Simulation summary

Formula & Space group & System & Method & Remark & Result \\
\hline
TiNbAlC & P-3m1 & (11-20) surface, 6.1 Å film & PBEsol & - & DOS near EF (about ±0.2 eV) 0.719 states/eV per atom \\
Si2C3 & - & (001) film, about 8 Å thick, with Ge for the outermost Si & PBE & - & calculated E_gap 0.0 eV \\
ZrNbO4 & P-4m2 & N substituting for O (next to 2 Nb), 1 in 16 & PBE & - & lattice constant a 3.587 Å; c 5.219 Å; average distance from the impurity site to the 2 nearest atoms 1.973 Å; ΔV_atom/V_atom 0.412 % \\
KInS2 & R-3m & (11-20) facet, 5.9 Å film & PBEsol & - & electron affinity 2.8 eV \\
InAl4P3As2 & Cm & (010) surface, 4.0 Å film & PBE+D4 & doubtful: it includes the strain energy of another functional's geometry & E_surf 0.8 J/m2 \\
GeSi7 & P-4m2 & under -3% of biaxial strain in the (001) plane & PBE & - & lattice constant a 3.780 Å; c 11.22 Å \\
Rh3Si2 & P-3m1 & (0001) facet, 5.0 Å film & optB88-vdW & - & calculated E_gap 0.0 eV \\
C & R-3m & B substituting for C, under +0.5% of biaxial strain in the (111) plane, 1 in 32 & SevenNet-0 (machine-learned potential) & - & ΔE_sub 0.9 eV \\
Ga2Ta3 & P4/mbm & (100) facet, 13.7 Å film & r2SCAN & doubtful: it includes the strain energy of another functional's geometry & E_surf 2.9 J/m2 \\
K4NaCl5 & Immm & (010) facet, 9.2 Å film & LDA & - & calculated E_gap 4.8 eV \\
Ni6CuIn2Au3 & Pmm2 & - & PBE & doubtful: it includes the strain energy of another functional's geometry & formation enthalpy 0.1 eV/atom \\
Ga2TeSe & P3m1 & - & PBE+D3(BJ) & - & hole eff. mass (directional harmonic avg.) 0.118 m0 \\